Calculated properties

polar orthorhombic (Pca21) ZrO2 with Gd on 6.25% of the cation sites, Sc on 6.25% of the cation sites and compensating vacancies on 3.12% of the O sites, stress-free, one quasi-random Zr28Gd2Sc2O62 cell by HSE06 hybrid DFT (remark: a more distorted form of the stress-free polar phase is lower) => mean static relative permittivity at constant strain 25.7, static dielectric tensor component ε_11 at fixed strain, with 1 along the long axis a 21.2, static dielectric constant along b at fixed strain 25.5, polar-axis (c) static dielectric constant, strain-clamped 30.4
interstitial N at the (112)[1-10] symmetric tilt grain boundary in C11b MoSi2, one solute atom per 0.82 nm² by DFT (PBEsol) (remark: not checked against measurements) => change in ideal work of separation per segregant atom, Rice-Wang thermodynamic model, segregant at its most favourable site on either fracture surface (negative if embrittling) -1.87 eV
ferroelectric orthorhombic HfO₂, Mg_{Hf}-Hᵢ pair, in its lowest form at each charge by HSE06 hybrid DFT (remark: the pair may not be bound; not checked against measurements) => (−3/−1) thermodynamic transition level above the valence band edge 4.52 eV, pressure derivative of the (-1/-3) level position above the valence-band maximum 14 meV/GPa, pressure dependence of the (-1/-3) level depth below E_C, d(E_C − E_T)/dP -5 meV/GPa
cubic GaP, Va_{P} center, charge -2, spin 1/2, about C2 symmetry, nucleus: P with 4 Ga at 2.34 to 2.41 Å, 2.41 Å from the atom with the most spin, mean of 2 alike by HSE06 hybrid DFT (remark: this charge is never the stable one; the isotropic part lacks core polarization) => ³¹P Fermi contact hyperfine constant 85.6 MHz, axial hyperfine parameter b of phosphorus-31 (with A∥ = a + 2b) 10.1 MHz
gaseous MnMe(CO)2⁻, quartet, anion of: dicarbonyl(methyl)manganese by ωB97M-V//ωB97X-D3(BJ) (remark: the doublet is spin-contaminated, so the true gap may differ much; spin-contaminated) => electronic energy of the doublet relative to the quartet 0.49 eV
acidic hydrolysis of Si(OH)₃-Cl with H₃O⁺ in aqueous solution (Si–Cl bond scission), 3 further explicit waters, etchant at 1 mol/L, associative path by DLPNO-CCSD(T)/CBS//B3LYP-D4 plus ωB97M-V/SMD solvation (remark: this method missed its lab check; probably too high, as the hydronium must stay beside the bond) => G_rel of the reactant complex (RC) at 25 °C, with the infinitely separated reactants set to zero 33.7 kJ mol⁻¹, G_rel of the 1st TS (forming Si–O bond, 25 °C, zero at separated reactants) 70.1 kJ mol⁻¹, ΔG of the adduct intermediate with respect to the separate reactants at 25 °C 61.9 kJ mol⁻¹, Gibbs free energy ΔG at 25 °C of the second transition state, in which the Si–Cl bond breaks and H is transferred, referenced to infinitely separated reactants 66.7 kJ mol⁻¹, relative free energy of the product complex (PC) at 25 °C, with the sum of the isolated reactants set to zero 32.3 kJ mol⁻¹
4H-SiC (space group P6₃mc, hexagonal), Be_{Si} center, in its lowest form at each charge by r2SCAN meta-GGA (remark: not checked against measurements) => algebraically smallest eigenvalue of P_ij, the elastic dipole tensor, in the -1 charge state with E_F at the valence-band edge (positive if the crystal expands) -3.8 eV, intermediate principal component of the defect elastic dipole in charge state -1, Fermi energy at the valence-band maximum, positive for a defect that expands the host -0.8 eV, P_max(q = -1, E_F = E_VBM), largest eigenvalue of the elastic dipole tensor (positive = expansion) 3.4 eV
yttrium scandium oxide (YScO₃) (space group Pnma, orthorhombic) by HSE06 on r²SCAN+rVV10 geometries => theoretical band gap 6.36 eV; vs observed: YScO3 (phase not stated): band gap = 5.8 eV (film, co-sputtered on Ge)